Simulation summary

Q: What does scalar-relativistic Hartree-Fock give for the He–Ba pair (neutral atoms, isolated) (lowest state found, E(AB) − E(A) − E(B)) (remark: not checked against measurements)?
A: The two-body interaction energy at 1.4 Å separation is 9.440 eV, the two-body interaction energy at 1.5 Å separation is 6.882 eV, the two-body interaction energy at 1.6 Å separation is 5.005 eV, the two-body interaction energy at 1.8 Å separation is 2.660 eV, the two-body interaction energy at 2 Å separation is 1.470 eV and the two-body interaction energy at 2.2 Å separation is 0.882 eV.

Q: What does scalar-relativistic Hartree-Fock give for the Sb–Au pair (neutral atoms, isolated) (lowest state found, E(AB) − E(A) − E(B)) (remark: not checked against measurements)?
A: The two-body interaction energy at 0.4 Å separation is 8703.1 eV, the two-body interaction energy at 0.45 Å separation is 6073.5 eV, the two-body interaction energy at 0.5 Å separation is 4391.7 eV, the two-body interaction energy at 0.6 Å separation is 2466.6 eV, the two-body interaction energy at 0.7 Å separation is 1430.9 eV and the two-body interaction energy at 0.8 Å separation is 853.2 eV.

Q: What does scalar-relativistic LDA give for the O–Rh pair (neutral atoms, isolated) (lowest state found, E(AB) − E(A) − E(B)) (remark: not checked against measurements)?
A: The two-body interaction energy at 0.45 Å separation is 971.8 eV, the two-body interaction energy at 0.5 Å separation is 717.6 eV, the two-body interaction energy at 0.6 Å separation is 385.9 eV, the two-body interaction energy at 0.7 Å separation is 207.4 eV, the two-body interaction energy at 0.8 Å separation is 113.6 eV and the two-body interaction energy at 0.9 Å separation is 62.86 eV.

Q: What does scalar-relativistic PBE0 give for the S–Rh pair (neutral atoms, isolated) (lowest state found, E(AB) − E(A) − E(B)) (remark: not checked against measurements)?
A: The two-body interaction energy at 0.25 Å separation is 7770.5 eV, the two-body interaction energy at 0.3 Å separation is 5139.2 eV, the two-body interaction energy at 0.35 Å separation is 3576.8 eV, the two-body interaction energy at 0.4 Å separation is 2505.1 eV, the two-body interaction energy at 0.45 Å separation is 1788.9 eV and the two-body interaction energy at 0.5 Å separation is 1312.0 eV.

Task: estimate the scalar-relativistic ωB97M-V result for the Ba–W pair (neutral atoms, isolated) (lowest state found, E(AB) − E(A) − E(B)) (remark: not checked against measurements).
Answer: two-body interaction energy at 0.9 Å separation 500.7 eV, two-body interaction energy at 1 Å separation 317.7 eV and two-body interaction energy at 1.1 Å separation 204.4 eV

Q: What does scalar-relativistic LDA give for the Sc–Ta pair (neutral atoms, isolated) (lowest state found, E(AB) − E(A) − E(B)) (remark: not checked against measurements; lacks spin-orbit coupling, which matters here)?
A: The two-body interaction energy at 1 Å separation is 129.6 eV, the two-body interaction energy at 1.1 Å separation is 79.96 eV, the two-body interaction energy at 1.2 Å separation is 49.30 eV, the two-body interaction energy at 1.3 Å separation is 29.08 eV, the two-body interaction energy at 1.4 Å separation is 16.09 eV and the two-body interaction energy at 1.5 Å separation is 7.877 eV.

Task: estimate the scalar-relativistic CCSD(T) result for the Li–Br pair (neutral atoms, isolated) (lowest state found, E(AB) − E(A) − E(B)) (remark: not checked against measurements).
Answer: two-body interaction energy at 0.1 Å separation 7369.5 eV, two-body interaction energy at 0.2 Å separation 2117.0 eV, two-body interaction energy at 0.25 Å separation 1323.6 eV, two-body interaction energy at 0.3 Å separation 892.8 eV, two-body interaction energy at 0.35 Å separation 637.6 eV and two-body interaction energy at 0.4 Å separation 470.6 eV

Q: What does scalar-relativistic MP2 give for the Cd–Tl pair (neutral atoms, isolated) (lowest state found, E(AB) − E(A) − E(B)) (remark: not checked against measurements)?
A: The two-body interaction energy at 0.9 Å separation is 520.0 eV, the two-body interaction energy at 1 Å separation is 332.8 eV and the two-body interaction energy at 1.1 Å separation is 217.2 eV.

Q: What does scalar-relativistic MP2 give for the Ar–Ni pair (neutral atoms, isolated) (lowest state found, E(AB) − E(A) − E(B)) (remark: not checked against measurements)?
A: The two-body interaction energy at 1.1 Å separation is 38.64 eV, the two-body interaction energy at 1.2 Å separation is 23.75 eV, the two-body interaction energy at 2 Å separation is 0.869 eV, the two-body interaction energy at 2.2 Å separation is 0.271 eV and the two-body interaction energy at 2.8 Å separation is 0.010 eV.

Task: estimate the scalar-relativistic Hartree-Fock result for the Cu–Ta pair (neutral atoms, isolated) (lowest state found, E(AB) − E(A) − E(B)) (remark: not checked against measurements; lacks spin-orbit coupling, which matters here).
Answer: two-body interaction energy at 1.6 Å separation 10.84 eV, two-body interaction energy at 1.8 Å separation 5.160 eV, two-body interaction energy at 2 Å separation 2.341 eV and two-body interaction energy at 2.2 Å separation 0.869 eV

Q: What does scalar-relativistic r2SCAN give for an isolated pair of neutral Li and Mn atoms (lowest electronic state found, relative to the separate atoms) (remark: not checked against measurements)?
A: The two-body interaction energy at 2.2 Å separation is -0.077 eV and the two-body interaction energy at 2.4 Å separation is -0.220 eV.

Q: What does scalar-relativistic r2SCAN give for the C–S pair (neutral atoms, isolated) (lowest state found, E(AB) − E(A) − E(B)) (remark: not checked against measurements)?
A: The two-body interaction energy at 0.07 Å separation is 12348.1 eV, the two-body interaction energy at 0.1 Å separation is 7316.9 eV, the two-body interaction energy at 0.125 Å separation is 5147.4 eV, the two-body interaction energy at 0.2 Å separation is 2317.0 eV, the two-body interaction energy at 0.25 Å separation is 1509.4 eV and the two-body interaction energy at 0.3 Å separation is 1016.3 eV.

Task: estimate the scalar-relativistic CCSD(T) result for an isolated pair of neutral K and Te atoms (lowest electronic state found, relative to the separate atoms) (remark: not checked against measurements).
Answer: two-body interaction energy at 0.6 Å separation 1021.8 eV, two-body interaction energy at 0.7 Å separation 610.1 eV, two-body interaction energy at 0.8 Å separation 387.1 eV, two-body interaction energy at 0.9 Å separation 258.2 eV, two-body interaction energy at 1 Å separation 177.2 eV and two-body interaction energy at 1.1 Å separation 123.0 eV

Q: What does scalar-relativistic r2SCAN give for an isolated pair of neutral F and Ti atoms (lowest electronic state found, relative to the separate atoms) (remark: not checked against measurements)?
A: The two-body interaction energy at 0.4 Å separation is 881.7 eV, the two-body interaction energy at 0.45 Å separation is 646.3 eV, the two-body interaction energy at 0.5 Å separation is 470.1 eV and the two-body interaction energy at 0.6 Å separation is 248.3 eV.

Task: estimate the scalar-relativistic MP2 result for an isolated pair of neutral Mg and Mn atoms (lowest electronic state found, relative to the separate atoms) (remark: not checked against measurements; less sure, as one determinant describes the pair poorly).
Answer: two-body interaction energy at 0.8 Å separation 148.7 eV, two-body interaction energy at 1.2 Å separation 26.79 eV, two-body interaction energy at 1.3 Å separation 18.89 eV, two-body interaction energy at 1.4 Å separation 13.61 eV, two-body interaction energy at 1.5 Å separation 10.21 eV and two-body interaction energy at 1.6 Å separation 8.029 eV

Q: What does scalar-relativistic CCSD(T) give for an isolated pair of neutral Kr and Hf atoms (lowest electronic state found, relative to the separate atoms) (remark: not checked against measurements; lacks spin-orbit coupling, which matters here)?
A: The two-body interaction energy at 1.1 Å separation is 143.3 eV, the two-body interaction energy at 1.2 Å separation is 96.24 eV, the two-body interaction energy at 1.3 Å separation is 65.06 eV, the two-body interaction energy at 1.4 Å separation is 44.63 eV, the two-body interaction energy at 1.5 Å separation is 30.93 eV and the two-body interaction energy at 1.6 Å separation is 21.58 eV.

Q: What does scalar-relativistic r2SCAN give for the C–Co pair (neutral atoms, isolated) (lowest state found, E(AB) − E(A) − E(B)) (remark: not checked against measurements; r2SCAN's free Co atom has a configuration that isn't the lowest in CCSD(T))?
A: The two-body interaction energy at 1.2 Å separation is -0.109 eV, the two-body interaction energy at 1.3 Å separation is -2.447 eV and the two-body interaction energy at 1.4 Å separation is -3.540 eV.

Q: What does scalar-relativistic r2SCAN give for the Li–Sb pair (neutral atoms, isolated) (lowest state found, E(AB) − E(A) − E(B)) (remark: not checked against measurements)?
A: The two-body interaction energy at 0.1 Å separation is 10195.3 eV, the two-body interaction energy at 0.125 Å separation is 7036.4 eV, the two-body interaction energy at 0.15 Å separation is 5133.5 eV, the two-body interaction energy at 0.2 Å separation is 3058.6 eV, the two-body interaction energy at 0.25 Å separation is 1959.6 eV and the two-body interaction energy at 0.3 Å separation is 1300.5 eV.

Q: What does scalar-relativistic Hartree-Fock give for the He–Mn pair (neutral atoms, isolated) (lowest state found, E(AB) − E(A) − E(B)) (remark: not checked against measurements)?
A: The two-body interaction energy at 0.25 Å separation is 754.3 eV, the two-body interaction energy at 0.3 Å separation is 497.7 eV, the two-body interaction energy at 0.35 Å separation is 339.7 eV, the two-body interaction energy at 0.4 Å separation is 238.1 eV, the two-body interaction energy at 0.45 Å separation is 172.4 eV and the two-body interaction energy at 0.5 Å separation is 128.6 eV.

Task: estimate the scalar-relativistic MP2 result for the Na–Rb pair (neutral atoms, isolated) (lowest state found, E(AB) − E(A) − E(B)) (remark: not checked against measurements).
Answer: two-body interaction energy at 1.8 Å separation 5.079 eV, two-body interaction energy at 2 Å separation 2.653 eV, two-body interaction energy at 2.2 Å separation 1.411 eV, two-body interaction energy at 2.4 Å separation 0.708 eV, two-body interaction energy at 2.6 Å separation 0.265 eV and two-body interaction energy at 2.8 Å separation -0.032 eV

Q: What does scalar-relativistic Hartree-Fock give for the Cl–Ba pair (neutral atoms, isolated) (lowest state found, E(AB) − E(A) − E(B)) (remark: not checked against measurements)?
A: The two-body interaction energy at 2 Å separation is 1.608 eV and the two-body interaction energy at 2.2 Å separation is -1.653 eV.

Q: What does scalar-relativistic LDA give for the V–La pair (neutral atoms, isolated) (lowest state found, E(AB) − E(A) − E(B)) (remark: not checked against measurements)?
A: The two-body interaction energy at 1.3 Å separation is 34.02 eV, the two-body interaction energy at 1.4 Å separation is 19.47 eV, the two-body interaction energy at 1.5 Å separation is 10.08 eV, the two-body interaction energy at 1.6 Å separation is 4.054 eV, the two-body interaction energy at 1.8 Å separation is -1.883 eV and the two-body interaction energy at 2 Å separation is -3.548 eV.

Task: estimate the scalar-relativistic MP2 result for an isolated pair of neutral S and Pt atoms (lowest electronic state found, relative to the separate atoms) (remark: not checked against measurements; lacks spin-orbit coupling, which matters here).
Answer: two-body interaction energy at 1.6 Å separation 0.973 eV, two-body interaction energy at 1.8 Å separation -3.583 eV and two-body interaction energy at 2 Å separation -4.600 eV

Task: estimate the scalar-relativistic ωB97M-V result for the Kr–Tc pair (neutral atoms, isolated) (lowest state found, E(AB) − E(A) − E(B)) (remark: not checked against measurements).
Answer: two-body interaction energy at 2.2 Å separation 1.838 eV, two-body interaction energy at 2.4 Å separation 0.945 eV, two-body interaction energy at 2.6 Å separation 0.515 eV, two-body interaction energy at 2.8 Å separation 0.317 eV and two-body interaction energy at 3 Å separation 0.217 eV